First-principles data

polar orthorhombic (Pca21) ZrO2 with Tm on 6.25% of the cation sites and compensating vacancies on 1.56% of the O sites, stress-free, one quasi-random Zr30Tm2O63 cell, lowest unconstrained path found for polarization reversal in 32 formula units
functional: LDA
remark: not checked against measurements
activation barrier for ferroelectric switching: 21.7 meV per formula unit

wz-GaN:Be,Si with 25% Be and 25% Si as percentages of all cation sites, zero external stress, single Ga24Be12Si12N48 SQS cell, concerted ferroelectric switching via layered hexagonal geometry
functional: r²SCAN
remark: not checked against measurements
activation barrier for ferroelectric switching: 486.5 meV per formula unit
energy offset of the reversed-polarization state from the starting state, without dopant migration: -2.8 meV per formula unit
c-axis spontaneous polarization, half the polarization change on switching: 146.5 μC cm⁻²

Al0.75Sc0.25N (wurtzite), Si content 6.25% of cation sites, compensating cation vacancies 2.08% of cation sites, (0001)-oriented film at -1% epitaxial strain, biaxial, one Al32Sc12Si3N48 special quasirandom structure, uniform switching through the hexagonal layered (h-BN-type) phase
functional: PBEsol
remark: not checked against measurements
activation barrier for ferroelectric switching: 308.1 meV per formula unit
energy offset of the reversed-polarization state from the starting state, without dopant migration: -1.9 meV per formula unit
c-axis spontaneous polarization, half the polarization change on switching: 121.1 μC cm⁻²

polar o-HfO2 co-doped on the cation sublattice with Y (6.25%) and Ta (6.25%), (001) epitaxial film, biaxial strain of +2%, alloy modelled by one Hf28Y2Ta2O64 SQS, spatially uniform switching where the spacer layers turn polar and the polar layers turn into spacers
functional: HSE06 on r2SCAN+rVV10 geometries
remark: not checked against measurements; the path passes a structure below both polar states; may be too low, as this method's own top may lie elsewhere
activation barrier for ferroelectric switching: 5.5 meV per formula unit

neodymium-doped HfO2 in the polar Pca2_1 phase, Nd on 6.25% of cation sites with compensating V_O on 1.56% of O sites, (001) thin film, -2% epitaxial strain, one Hf30Nd2O63 SQS supercell, lowest unconstrained path found for ferroelectric switching of 32 f.u.
functional: HSE06 on r2SCAN+rVV10 geometries
remark: not checked against measurements
activation barrier for ferroelectric switching: 30.3 meV per formula unit

wurtzite ZnS with Cd on 4.17% of the cation sites, stress-free, one quasi-random Zn46Cd2S48 cell, uniform polarization reversal through the layered hexagonal structure
functional: r²SCAN
remark: not checked against measurements
activation barrier for ferroelectric switching: 340.7 meV per formula unit
energy offset of the reversed-polarization state from the starting state, without dopant migration: 0.0 meV per formula unit
c-axis spontaneous polarization, half the polarization change on switching: 63.0 μC cm⁻²

beryllium-doped ZrO2 in the polar Pca2_1 phase, Be on 3.12% of cation sites with compensating V_O on 1.56% of O sites, ε = +2% (biaxial), (111) film, Zr31BeO63 SQS supercell, uniform P reversal along the tetragonal-mediated path
functional: HSE06 on r2SCAN+rVV10 geometries
remark: not checked against measurements
activation barrier for ferroelectric switching: 33.5 meV per formula unit

titanium-doped Hf0.75Zr0.25O2 in the polar Pca2_1 phase, Ti on 6.25% of cation sites, zero stress, single Hf23Zr7Ti2O64 SQS cell, homogeneous polarization switching with polar and spacer layers interchanged
functional: HSE06 on r2SCAN+rVV10 geometries
remark: not checked against measurements; may be too low, as this method's own top may lie elsewhere; another path to the same state is lower
activation barrier for ferroelectric switching: 26.4 meV per formula unit

wz-AlN:In,Gd with 8.33% In and 8.33% Gd as percentages of all cation sites, zero external stress, single Al40In4Gd4N48 SQS cell, concerted ferroelectric switching via layered hexagonal geometry
functional: HSE06 on r2SCAN+rVV10 geometries
remark: not checked against measurements
activation barrier for ferroelectric switching: 276.7 meV per formula unit

wurtzite ZnO with S on 4.17% of the anion sites, stress-free, Zn48O46S2 cell, lowest unconstrained path found for polarization reversal in 48 formula units
functional: r2SCAN+rVV10
remark: not checked against measurements
activation barrier for ferroelectric switching: 64.3 meV per formula unit

wz-GaN:Ca,Nb with 33.3% Ca and 16.7% Nb as percentages of all cation sites, zero external stress, single Ga24Ca16Nb8N48 SQS cell, concerted ferroelectric switching via layered hexagonal geometry
functional: r²SCAN
remark: not checked against measurements
activation barrier for ferroelectric switching: 128.2 meV per formula unit
energy offset of the reversed-polarization state from the starting state, without dopant migration: -12.2 meV per formula unit
c-axis spontaneous polarization, half the polarization change on switching: 107.8 μC cm⁻²

wz-Al0.75Sc0.25N:Ca,Hf with 4.17% Ca and 4.17% Hf as percentages of all cation sites, zero stress, single Al32Sc12Hf2Ca2N48 SQS, lowest-energy unconstrained switching path found, 48 f.u. reversed
functional: LDA
remark: not checked against measurements
activation barrier for ferroelectric switching: 59.0 meV per formula unit

polar o-HfO2 co-doped on the cation sublattice with Y (6.25%) and W (3.12%), zero stress, single Hf29Y2WO64 SQS cell, homogeneous polarization switching with polar and spacer layers interchanged
functional: HSE06 on r2SCAN+rVV10 geometries
remark: not checked against measurements; may be too low, as this method's own top may lie elsewhere; another path to the same state is lower
activation barrier for ferroelectric switching: 37.4 meV per formula unit

polar o-HfO2 co-doped on the cation sublattice with Al (6.25%) and Ta (6.25%), (001) thin film, 0% epitaxial strain, one Hf28Al2Ta2O64 SQS supercell, lowest unconstrained path found for ferroelectric switching of 32 f.u.
functional: LDA
remark: not checked against measurements
activation barrier for ferroelectric switching: 47.4 meV per formula unit

wz-GaN:Mg,Ti with 8.33% Mg and 8.33% Ti as percentages of all cation sites, (0001)-oriented film at 0% epitaxial strain, biaxial, one Ga40Mg4Ti4N48 special quasirandom structure, uniform switching through the hexagonal layered (h-BN-type) phase
functional: LDA
remark: not checked against measurements
activation barrier for ferroelectric switching: 450.8 meV per formula unit
energy offset of the reversed-polarization state from the starting state, without dopant migration: 3.0 meV per formula unit
c-axis spontaneous polarization, half the polarization change on switching: 133.2 μC cm⁻²

wurtzite AlN with Li on 8.33% of the cation sites and Ta on 8.33% of the cation sites, stress-free, one quasi-random Al40Li4Ta4N48 cell, uniform polarization reversal through the layered hexagonal structure
functional: HSE06 on r2SCAN+rVV10 geometries
remark: not checked against measurements
activation barrier for ferroelectric switching: 77.4 meV per formula unit

polar o-Hf0.5Zr0.5O2 co-doped on the cation sublattice with Al (6.25%) and Ta (6.25%), biaxially strained (-2%) (001) film, single Hf14Zr14Al2Ta2O64 SQS, coherent polarization reversal, O-crossing path through Pbcm (cation planes traversed)
functional: LDA
remark: not checked against measurements
activation barrier for ferroelectric switching: 125.1 meV per formula unit
energy offset of the reversed-polarization state from the starting state, without dopant migration: 1.7 meV per formula unit
c-axis spontaneous polarization, half the polarization change on switching: 70.8 μC cm⁻²

strontium-doped Hf0.5Zr0.5O2 in the polar Pca2_1 phase, Sr on 3.12% of cation sites with compensating V_O on 1.56% of O sites, ε = -2% (biaxial), (001) film, Zr16Hf15SrO63 SQS supercell, uniform P reversal along the tetragonal-mediated path
functional: r2SCAN+rVV10
remark: not checked against measurements
activation barrier for ferroelectric switching: 57.2 meV per formula unit
energy offset of the reversed-polarization state from the starting state, without dopant migration: 36.6 meV per formula unit
c-axis spontaneous polarization, half the polarization change on switching: 53.4 μC cm⁻²

wurtzite ZnO with Ti on 4.17% of the cation sites and compensating vacancies on 4.17% of the cation sites, stress-free, one quasi-random Zn44Ti2O48 cell, lowest unconstrained path found for polarization reversal in 48 formula units
functional: r2SCAN+rVV10
remark: not checked against measurements
activation barrier for ferroelectric switching: 45.4 meV per formula unit

polar orthorhombic (Pca21) ZrO2 with Y on 6.25% of the cation sites and Cl on 3.12% of the anion sites, stress-free, one quasi-random Zr30Y2O62Cl2 cell, uniform polarization reversal with the polar and spacer layers swapping roles
functional: r²SCAN
remark: not checked against measurements; another path to the same state is lower
activation barrier for ferroelectric switching: 61.4 meV per formula unit

polar o-HfO2 co-doped on the cation sublattice with Al (3.12%) and V (3.12%), zero stress, single Hf30AlVO64 SQS cell, homogeneous polarization switching with polar and spacer layers interchanged
functional: r2SCAN+rVV10
remark: not checked against measurements
activation barrier for ferroelectric switching: 51.0 meV per formula unit
energy offset of the reversed-polarization state from the starting state, without dopant migration: -3.0 meV per formula unit
c-axis spontaneous polarization, half the polarization change on switching: 47.4 μC cm⁻²

zinc-doped Hf0.5Zr0.5O2 in the polar Pca2_1 phase, Zn on 3.12% of cation sites with compensating V_O on 1.56% of O sites, (111) thin film, 0% epitaxial strain, one Zr16Hf15ZnO63 SQS supercell, lowest unconstrained path found for ferroelectric switching of 32 f.u.
functional: r²SCAN
remark: not checked against measurements
activation barrier for ferroelectric switching: 39.2 meV per formula unit

Hf0.5Zr0.5O2 (Pca2₁), ε = 0% (biaxial), (011) film, Hf16Zr16O64 SQS supercell, uniform P reversal along the tetragonal-mediated path
functional: r2SCAN+rVV10
remark: not checked against measurements
activation barrier for ferroelectric switching: 63.7 meV per formula unit
c-axis spontaneous polarization, half the polarization change on switching: 53.8 μC cm⁻²
spontaneous polarization along the film normal: 37.9 μC cm⁻²

polar orthorhombic (Pca21) HfO2 with uncompensated vacancies on 1.56% of the O sites, (001) film at 0% biaxial strain, Hf32O63 cell, uniform polarization reversal with oxygen crossing the cation planes, through Pbcm
functional: HSE06 on r2SCAN+rVV10 geometries
remark: not checked against measurements
activation barrier for ferroelectric switching: 193.4 meV per formula unit